Calculated properties

Formula	Symmetry	Case	experimental value	Theory	Remark	Result
Si6Ge5Sn	P1	-	-	GGA-PBE	-	cell parameter a 4.015 Å; lattice constant b 6.960 Å; c lattice constant 10.59 Å
hcp scandium	P63/mmc	(10-11) surface, 5.0-Å-thick slab	Sc (hcp, P63/mmc): work function 3.5 eV	r²SCAN	-	WF 3.35 eV
Mg2Zn2SSeTe2	Pm	-	-	PET-OMat-S (machine-learned potential)	-	compression modulus 45 GPa
WOs2Al	Fm-3m	Pb substituting for Al, 1 in 8	-	GGA-PBE	doubtful	density of states within about 0.4 eV of the Fermi energy 0.652 states/eV per atom
1T-titanium diselenide	-	2D slab, 1-layer slab	-	PBE+rVV10L	-	density of states within about 0.2 eV of the Fermi energy 0.287 states/eV per atom
Au8PbGe3	P-4m2	-	-	SevenNet-l3i5 (machine-learned potential)	doubtful: the cell and its end members may not have kept one structure	Au2Pb–Au2Ge mixing energy (Fd-3m endmembers as reference) -32.54 meV per atom
Al5PAs3Sb	R3m	(11-20) surface, 8.1-Å-thick slab	-	r²SCAN	-	avg. NN distance rNN 2.426 Å; geometric slab thickness excluding atomic radii 7.284 Å; shortest interatomic contact 2.315 Å
yttrium niobate (YNbO4)	P21	(001) surface, 15.8-Å-thick slab	-	SevenNet-l3i5 (machine-learned potential)	-	surface energy 1.59 J m⁻²
boron nitride (BN)	P-6m2	2D slab, 2 monolayers	-	r2SCAN+rVV10	doubtful	IP 6.10 eV
Cu2InGaO4	P-6m2	N substituting for O (site 4 of 4), 1 in 24	-	HSE	-	calculated largest energy gap near the Fermi level 0.376 eV; calculated energy of the lowest unoccupied state relative to the highest occupied state 0.000 eV; cell spin magnetic moment 1 Bohr magnetons; largest atomic spin magnetic moment 0.320 Bohr magnetons
infinite-layer CaCuO2	-	-	-	PBE+U	-	density of states within about 0.4 eV of the Fermi energy 0.177 states/eV per atom
GeSi2N4	Pm	Fe substituting for Si (site 1 of 4), 1 in 8	-	GGA-PBEsol	-	substitutional energy 5.13 eV